formula & symmetry & system & functional & remark & result \\
\hline
Fe7Ir & P4/mmm & - & DFT (PBEsol) & - & lattice parameter along the a axis 4.029 angstrom; unit-cell parameter c 5.705 angstrom \\
CsRb2K2LiBi2 & R-3m, rhombohedral & - & HSE06 hybrid DFT & - & elastic stiffness coefficient c33 24.66 GPa; elastic stiffness coefficient c44 2.06 GPa; formation energy referenced to the R-3m phases of Rb3K2LiBi2 and Cs3K2LiBi2 -2.782 meV per atom; ν_VRH 0.307 \\
ZrTiPt2Si2 & Pmc21 & (010) surface, 22.3 Å film & LDA (VWN) & doubtful: it includes the strain energy of another functional's geometry & surface energy per unit area 2.6 J/m^2 \\
CaPd7 & Fm-3m, cubic & Co_Pd (next to 12 Pd), site fraction 1/28 & r2SCAN+rVV10 & - & near-Fermi-level density of states (DOS, window half-width ≈ 0.4 eV) 0.960 states/eV per atom; maximum atom-resolved spin moment 2.384 Bohr magnetons \\
zinc-blende SiGe & F-43m & - & vdW-DF & - & mean atomic volume 23 Å³ per atom \\
Ti2Fe & I4/mmm & (110) surface, 8.3 Å film & DFT-LDA & - & near-Fermi-level density of states (DOS, window half-width ≈ 0.2 eV) 0.890 states/eV per atom \\
AlB2-type HfB2(10-11) surface & P6/mmm, hexagonal & 14.9 Å slab & HSE03 & - & near-Fermi-level density of states (DOS, window half-width ≈ 0.2 eV) 0.154 states/eV per atom \\
L12 PdCu3 & - & - & HSE06 hybrid DFT & - & near-Fermi-level density of states (DOS, window half-width ≈ 0.4 eV) 0.250 states/eV per atom \\
Ni2SeTe2(001) surface & P-1, triclinic & 5.0 Å slab & r2SCAN meta-GGA & - & near-Fermi-level density of states (DOS, window half-width ≈ 0.2 eV) 0.875 states/eV per atom \\
Ca2Zn4AlGe3 & P-4m2, tetragonal & Ag_Zn (site 3 of 3), site fraction 1/16 & MACE-MPA-0 (machine-learned potential) & - & substitution energy E_sub 0.0 eV \\
Co3B2O6 kotoite & - & Al_Co (site 1 of 2), site fraction 1/12 & SOGGA11 & not the ground state; doubtful: it includes the strain energy of another functional's geometry & substitution energy E_sub -4.5 eV \\
PbSn3S4 & Pm, monoclinic & Cl_S (site 3 of 4), site fraction 1/16 & r2SCAN+rVV10 & - & lattice parameter along the a axis 6.295 angstrom; b 3.994 angstrom; unit-cell parameter c 8.354 angstrom; average distance from the dopant site to its 5 nearest neighbors 3.052 angstrom; volumetric strain based on volume per atom 0.645 % \\